Computed values

## Li3PS4 (Pnma)
r2SCAN results
electronic permittivity by r2SCAN: 3.80

## triclinic Ge3Mn5N8 (P1, No. 1), transition: Néel
r²SCAN linear response results
mean-field Néel temperature by linear response: 754 K
Curie-Weiss temperature by linear response: -895 K
magnon bandwidth by linear response: 106 meV
magnon speed by linear response: 28.9 km/s

## tetragonal Cs4Pb9 (I4mm, No. 107)
HSE06 results
theoretical least direct gap: 1.51 eV

## orthorhombic Ag3Cu2Ru2Y12 (Immm, No. 71)
r2SCAN results
net magnetic moment: 0.0 μB/atom